K3VSe4 [Pnma, no. 62], element: V by r2SCAN+U+V (U and V by linear response) → largest magnetic moment on any atom calculated with r2SCAN+U+V 0.00 μB